Task: estimate the RPBE on rescaled r²SCAN geometries result for a freestanding 3.02 nm (0001) film of hexagonal molybdenum monophosphide (#187) (19-atomic-layer slab, Mo termination on both surfaces, ordered N overlayer adsorbed on the upper one at a coverage of 5.5 atoms/nm²) (remark: this method missed its lab check on elements' work functions).
Answer: average work function of the top and bottom surfaces 4.28 eV

Task: estimate the PBEsol on rescaled r²SCAN geometries result for a free-standing 1.28 nm thick (100) film of NiSi (Pnma) (20 atomic layers, both faces Si-terminated and cut 0.87 Å above the next Ni layer, with 5.4 Cl atoms/nm² adsorbed in an ordered layer on the top face) (remark: this method missed its lab check on elements' work functions).
Answer: average work function of the top and bottom surfaces 4.70 eV

Task: estimate the PBEsol on rescaled r²SCAN geometries result for a freestanding 0.75 nm (101) film of tetragonal copper dialuminide (#140) (slab of 12 atomic layers cleaved to leave Al 0.34 Å above the underlying Cu plane on each face, upper face carrying an ordered array of 4.3 Cl adatoms per nm²) (remark: this method missed its lab check on elements' work functions).
Answer: average work function of the top and bottom surfaces 4.61 eV

Task: estimate the r²SCAN+rVV10 result for single Na atom on suspended pristine graphene, 2% biaxial tension applied (adatom at its adsorption site, supercell with 72 sheet atoms).
Answer: work function on the side with the atom 2.73 eV

Task: estimate the RPBE on rescaled r²SCAN geometries result for a freestanding 0.68 nm (11-20) film of hexagonal elemental ruthenium (#194) (5 layers of atoms, upper face decorated with ordered hydrogen adatoms at an areal density of 5 nm⁻²) (remark: this method missed its lab check on elements' work functions).
Answer: average work function of the top and bottom surfaces 4.50 eV

Task: estimate the rev-vdW-DF2 result for B adatom overlayer on Ir(100) (surface cell area 1.19 nm²) (remark: lies above a mixture of thinner and denser layers in rev-vdW-DF2).
Answer: eΦ at an adsorbate coverage of 10.1 per nm² 5.25 eV and q_Bader per adsorbate (average, 10.1 nm⁻²) 0.31 e

Task: estimate the PBEsol on rescaled r²SCAN geometries result for a free-standing 4.88 nm thick (100) film of PtAl (P213) (40 atomic layers, both faces Al/Pt-terminated and cut 0.92 Å above the next Al/Pt layer) (remark: this method missed its lab check on elements' work functions).
Answer: work function Φ 4.58 eV

Q: What does PBEsol on rescaled r²SCAN geometries give for an unsupported Ø 0.83 nm nanowire with [100] axial orientation, made of cubic triniobium aluminide (#223) (16 atoms per unit cell, composition Al4Nb12) (remark: this method missed its lab check on elements' work functions)?
A: The work function Φ is 3.90 eV.

Task: estimate the DFT (PBEsol) result for a freestanding 1.13 nm (111) film of cubic platinum (#225) (5 layers of atoms, upper face decorated with ordered chlorine adatoms at an areal density of 7.5 nm⁻²) (remark: this method missed its lab check on elements' work functions).
Answer: average work function of the top and bottom surfaces 5.87 eV

Task: estimate the RPBE on rescaled r²SCAN geometries result for a freestanding 1.24 nm (111) film of orthorhombic titanium disilicide (#70) (axes labelled so that a is shortest and c longest, 20-layer slab, both surfaces Si-terminated, cut plane 0.28 Å above the next Si layer, 4.4 F atoms/nm² in an ordered overlayer on the upper surface) (remark: this method missed its lab check on elements' work functions).
Answer: average work function of the top and bottom surfaces 5.03 eV

Q: What does PBEsol on rescaled r²SCAN geometries give for a freestanding 0.87 nm (0001) film of hexagonal tantalum disilicide (#180) (thickness of 4 atomic planes) (remark: this method missed its lab check on elements' work functions)?
A: The work function Φ is 4.25 eV.

Task: estimate the PBEsol on rescaled r²SCAN geometries result for a free-standing 0.43 nm thick (111) film of RhAl (Pm-3m) (5 atomic layers, both faces Al-terminated) (remark: this method missed its lab check on elements' work functions).
Answer: work function Φ 4.59 eV

Task: estimate the r²SCAN+rVV10 result for initially clean ZrN(100) after adsorption of 4.8 Cl atoms per nm² (0.84 nm² surface cell).
Answer: WF 5.57 eV and work function shift with respect to the unmodified surface 3.29 eV

Task: estimate the r²SCAN+rVV10 result for initially bare Rh(100), after adsorbing 13.9 Cl per nm² (1.15 nm² cell) (remark: a rebuilt layer, which a real surface needn't reach; its electronic state is in doubt; r2SCAN+rVV10's magnetism here may be an artefact; this method missed its lab check on level shifts).
Answer: WF 6.92 eV and work function shift with respect to the unmodified surface 1.71 eV

Task: estimate the PBEsol on rescaled r²SCAN geometries result for an unsupported Ø 0.81 nm nanowire with [0001] axial orientation, made of trigonal Pt2Al3 (#164) (17 atoms per unit cell, composition Al10Pt7) (remark: this method missed its lab check on elements' work functions).
Answer: work function Φ 4.53 eV

Q: What does PBEsol on rescaled r²SCAN geometries give for a free-standing 3.92 nm thick (0001) film of Ta2N (P-3m1) (24 atomic layers, both faces Ta-terminated and cut 1.26 Å above the next N layer) (remark: this method missed its lab check on elements' work functions)?
A: The work function Φ is 4.98 eV.

Q: What does RPBE on rescaled r²SCAN geometries give for a free-standing 0.47 nm diameter [100] nanowire of HfSi2 (Cmcm) (4 atoms per repeat, as HfSi3) (remark: this method missed its lab check on elements' work functions)?
A: The work function Φ is 4.23 eV.

Q: What does RPBE on rescaled r²SCAN geometries give for a free-standing 1.17 nm diameter [100] nanowire of OsAl (Pm-3m) (24 atoms per repeat, as Al12Os12) (remark: this method missed its lab check on elements' work functions)?
A: The work function Φ is 4.64 eV.

Task: estimate the RPBE//r²SCAN+rVV10 result for S/Mo(211) with 4.1 S atoms nm⁻² adsorbed on the originally clean surface (0.97 nm² surface cell) (remark: r2SCAN+rVV10 missed its lab check on level shifts; r2SCAN+rVV10's magnetism here may be an artefact).
Answer: WF 4.08 eV and work function shift with respect to the unmodified surface 0.15 eV

Q: What does rev-vdW-DF2//r²SCAN+rVV10 give for initially bare Au(111), after adsorbing 13.7 O per nm² (0.87 nm² cell) (remark: a rebuilt layer, which a real surface needn't reach; r2SCAN+rVV10 missed its lab check on level shifts)?
A: The WF is 6.35 eV and the work function shift with respect to the unmodified surface is 0.90 eV.

Q: What does DFT (r2SCAN) give for a freestanding 0.42 nm (111) film of cubic osmium monosilicide (#221) (5 atomic planes thick, silicon outermost on each side) (remark: this method missed its lab check on elements' work functions)?
A: The work function Φ is 5.39 eV.

Q: What does rev-vdW-DF2 give for an overlayer of AlF on Al-terminated Ni2Al3(10-11) (surface cell area 1.21 nm²)?
A: The eΦ at an adsorbate coverage of 0.8 per nm² is 4.71 eV, the q_Bader per adsorbate (average, 0.8 nm⁻²) is -0.16 e, the eΦ at an adsorbate coverage of 8.3 per nm² is 4.55 eV, the q_Bader per adsorbate (average, 8.3 nm⁻²) is -0.11 e, the eΦ at an adsorbate coverage of 10.8 per nm² is 4.38 eV and the q_Bader per adsorbate (average, 10.8 nm⁻²) is -0.07 e.

Task: estimate the PBEsol on rescaled r²SCAN geometries result for an unsupported Ø 0.87 nm nanowire with [100] axial orientation, made of orthorhombic Ru2Si (#62) (24 atoms per unit cell, composition Ru16Si8) (remark: this method missed its lab check on elements' work functions; partly reconstructed from the ideal cut).
Answer: work function Φ 4.67 eV

Q: What does rev-vdW-DF2//r²SCAN+rVV10 give for F/Nb(110) with 6.5 F atoms nm⁻² adsorbed on the originally clean surface (0.92 nm² surface cell) (remark: r2SCAN+rVV10 missed its lab check on level shifts)?
A: The WF is 4.65 eV and the work function shift with respect to the unmodified surface is -0.07 eV.